formula & symmetry & theory & remark & B/G & longitudinal elastic wave velocity (v$_l$) [km s⁻¹] & transverse speed of sound [km s⁻¹] & mean sound speed [km s⁻¹] & θ$_D$ [K] & κ$_L$,min [W/m·K] \\
\hline
AsCaCuPd$_2$ & P4/nmm, tetragonal & r2SCAN & metallic, and in good metals electrons carry most of the heat & 3.07 & 4.47 & 2.13 & 2.39 & 273 & 0.71 \\